Formula, System, Method, Remark, Result
clean m-HfO₂(1̄11), "Si atom (bonded to 3 H and N; one of 2 alike) of intact adsorbed trisilylamine, coverage 0.76 × 10¹⁴ cm⁻²", r2SCAN+rVV10, "at best metastable, as a reacted form is lower", "shortest Si–H bond 1.48 Å; largest bonded Si–H distance 1.49 Å; d_Si-N 1.77 Å; height along the surface normal, measured from the adsorbate-free slab's topmost heavy atom 1.7 Å"
hydroxylated w-ZnO(0001) with a bridging OH coverage of 5.6 nm⁻², "Si atom (bonded to 2 H and 2 Cl, and to O of the surface) of intact adsorbed SiH2Cl2, coverage 0.92 × 10¹⁴ cm⁻²", r2SCAN+rVV10, "the slab has an unscreened polarization field; at best metastable, as a reacted form is lower; a bond of the surface opens", "shortest Si–H bond 1.47 Å; largest bonded Si–H distance 1.51 Å; shortest Si–Cl bond 2.19 Å; largest bonded Si–Cl distance 2.29 Å; Si–O bond length to the surface 1.72 Å; height along the surface normal, measured from the adsorbate-free slab's topmost heavy atom 1.6 Å"
"bixbyite-phase In₂O₃(111) after hydroxylation, with 3.4 OH/nm² in bridging positions", "Si atom (in C4H12NSi; bonded to 2 H and N, and to O of the surface) of the adsorbed product of the step O-H* + SiH2(NEt2)2 → O-SiH2(NEt2)* + HNEt2, coverage 0.56 × 10¹⁴ cm⁻²", r2SCAN+rVV10, the product may have lower forms, "shortest Si–H bond 1.49 Å; largest bonded Si–H distance 1.50 Å; d_Si-N 1.79 Å; Si–O bond length to the surface 1.59 Å; height along the surface normal, measured from the adsorbate-free slab's topmost heavy atom 1.4 Å"